Task: estimate the optB88-vdW//r²SCAN+rVV10 result for a full inhibitor layer of dichlorodimethylsilane (bound by SiMe2Cl2 + H* → SiC2H6Cl* + HCl) on amorphous SiO2 with 4.1 OH/nm² (1.45 nm² supercell, coverage of 2.8 molecules/nm²) (remark: r2SCAN+rVV10 missed its lab check on layers' densities and losses; one patch of a glass that a learned potential made; the slab has a lower form; this layer may not form).
Answer: mean reaction energy per molecule -0.48 eV and reaction energy of putting back the most weakly held molecule -0.42 eV

Q: What does RPBE//r²SCAN+rVV10 give for a full inhibitor layer of pyridine (bound by pyridine → C5H4N* + ½ H2) on bare W(110) (1.48 nm² cell, 4.7 molecules per nm²) (remark: r2SCAN+rVV10 missed its lab check on layers' densities and losses)?
A: The mean reaction energy per molecule is -0.19 eV and the reaction energy of putting back the most weakly held molecule is 0.81 eV.

Task: estimate the r²SCAN+rVV10 result for a full inhibitor layer of pyridine (bound by pyridine → pyridine*) on amorphous HfO2 with 6.7 OH/nm² (1.19 nm² supercell, coverage of 1.7 molecules/nm²) (remark: this method missed its lab check on layers' densities and losses; one more molecule would fit; one patch of a glass that a learned potential made; this layer may not form).
Answer: mean reaction energy per molecule -1.14 eV and reaction energy of putting back the most weakly held molecule -0.91 eV

Task: estimate the HSE06-D3(BJ)//r²SCAN+rVV10 result for a full inhibitor layer of (dimethylamino)dimethyl(3,3,3-trifluoropropyl)silane (bound by SiMe2(C2H4CF3)(NMe2) + H* → SiC5H10F3* + C2H7N) on amorphous Al2O3 with 7.2 OH/nm² (1.11 nm² supercell, coverage of 1.8 molecules/nm²) (remark: r2SCAN+rVV10 missed its lab check on layers' densities and losses; one patch of a glass that a learned potential made; the slab has a lower form).
Answer: mean reaction energy per molecule -1.35 eV and reaction energy of putting back the most weakly held molecule -1.38 eV